Calculated properties

DFT-r2SCAN predicts that the (001) face of CaIrGe (P4/nmm, No. 129) has a surface energy per unit area of 0.50 J m⁻².

DFT-HSE06 predicts that Sc2GeO5 (C2/c, No. 15) has a theoretical direct band gap of 6.18 eV.

DFT-r2SCAN predicts that BaZr12Al2Ge (Cmcm) has a formation enthalpy of -0.23 eV/atom.

DFT-r2SCAN gives ScNi2Pt9CuZn3 (Pmmm, No. 47) (remark: the magnetic order is undecided) a net magnetic moment μ of 0.00 μB per atom.

r2SCAN+rVV10 predicts that the (10-11) face of KInTe2 (R-3m, No. 166) (remark: perhaps lowered by a distortion) has a surface energy per unit area of 0.32 J m⁻².

DFT-r2SCAN gives NiPt2P6 (Pbca, No. 61) an average volume per atom of 15.0 Å^3/atom.

DFT-HSE06 gives lanthana (P2_1/m, No. 11) a theoretical direct band gap of 4.96 eV. In experiments on La2O3 (C-form, Ia-3), the optical gap is 5.6 eV (film, onset of strong absorption, UV absorption edge).

r2SCAN+rVV10 predicts that PdSnTe3 (Pnma, No. 62) has a density of 7.28 g cm⁻³, an energy above the convex hull of competing phases of 66 meV per atom, a cohesive energy per atom of 3.34 eV/atom and a DOS at EF of 0.37 per eV per atom.